First-principles data

Calculations on the AlInO<sub>3</sub>(11-20) surface (#161) (film 5.1 angstroms in thickness) with r2SCAN meta-GGA yield a surface energy σ of 1.39 J/m^2.
With HSE06 hybrid DFT, we obtain for the (110) surface of Y4IrAg3 (P4/mmm) (4.9 Å film) a calculated VBM–CBM gap of 0.00 eV.
Calculations on substitutional Cl on the Br site (next to 1 Ca and 2 Pb) in a sheet of PbCa<sub>2</sub>Br<sub>6</sub> (1 out of 18) with r2SCAN+rVV10 yield a CBM depth below vacuum of 3.36 eV.
Calculations on Li substituting for Ag in Ti3Ag (P4/nmm) (1 in 8) with DFT (PBEsol) yield a density of states within about 0.4 eV of the Fermi energy of 1.157 states/eV per atom.
Calculations on a slab cut parallel to the (001) plane of Cd<sub>4</sub>MgO<sub>5</sub> (approximately 9 Å thick, with Zn on the outermost Cd sites) with DFT (PBEsol) yield an E<sub>vac</sub> − E<sub>VBM</sub> of 5.66 eV.
With DFT (PBEsol), we obtain for substitutional Sn on the Zn site in Al<sub>2</sub>ZnAu<sub>4</sub>La (#166) (1 out of 4) a density of states within about 0.4 eV of the Fermi energy of 0.412 states/eV per atom.
With DFT (PBEsol), we obtain for Sr6NiPt (P312) an atomic volume of 39.6 Å³ per atom.
Calculations on P substituting for Sb in Al4As3Sb (Amm2) (1 in 4) with r2SCAN meta-GGA yield a substitutional energy of -1.07 eV.